DFT results

Q: What does DFT (r2SCAN) give for a Ga atom (bonded to 4 O; 3.98 Å from the defect) at an O vacancy holding two H (charge +2; as one H on metal and a hydroxyl; the missing O was bonded to 1 In and 2 Ga; nearest metals Ga at 1.7 Å, In at 2.2 Å, Ga at 2.5 Å, Zn at 3.0 Å and Ga at 3.5 Å) in reduced-density amorphous InGaZnO4 (ρ = 5.53 g cm⁻³) (remark: not checked against measurements; a learned potential made the glass; without the cell's charged background, about 0.2 eV higher per unit of positive charge; with the core hole its sign may differ)?
A: The initial-state Ga 1s binding-energy shift (relative to its element's mean in the defect-free film) is 0.15 eV and the initial-state Ga 1s binding-energy shift (relative to the same atom without the defect) is 0.06 eV.